crystal; space group; case; method; remark; static εr
AuNO₃; R-3c; -; DFT-PBEsol; doubtful; 20
Cs3RbCu2P2; Pm; -3.6% biaxial strain in the (100) plane; DFT-PBEsol; doubtful; 13